DFT results

Crystal  Space group  Theory  Result
RuMnLaSi2  I-4m2, no. 119  r²SCAN  maximum ρλ over the transport axes 26.2 ×10⁻¹⁶ Ω m²; degree of spin polarization of the current 44 %
KNaZnO2  C2/c  r²SCAN  magnitude of CQ(Na) 4.29 MHz; highest nuclear quadrupole resonance frequency of sodium 2.23 MHz; principal component of the electric field gradient at the zinc site -5.75 ×10²¹ V/m²; Zn-site field-gradient asymmetry parameter 0.21; magnitude of CQ(Zn) 17.0 MHz; highest nuclear quadrupole resonance frequency of zinc 5.05 MHz
AlGaCoFe  Pmmm, no. 47  r²SCAN  Im ε_inter at ħω = 0.5 eV 24; Im ε_inter at ħω = 0.75 eV 27; Im ε_inter at ħω = 1 eV 25; Im ε_inter at ħω = 1.25 eV 21; Im ε_inter at ħω = 1.5 eV 20; Im ε_inter at ħω = 2 eV 16
Ca6RhAu5  Immm  r²SCAN  Im ε_inter at ħω = 3 eV 5.3; Im ε_inter at ħω = 5 eV 5.4